Computed values

crystal, system, functional, remark, adsorption energy before reaction (negative if bound) [eV], "overall reaction energy, separated reactants to separated products [eV]", "ΔE from separated reactants to adsorbed products, prior to desorption [eV]", energy to desorb the gaseous product [eV]
HfF4(100), "ligand transfer F* + Hhfac → hfac* + HF, which hands hfac to a top Hf atom (originally bonded to 6 F), 1.52 nm² cell", RPBE//r2SCAN+rVV10, not checked against measurements, 0.32, 0.52, 0.66, -0.14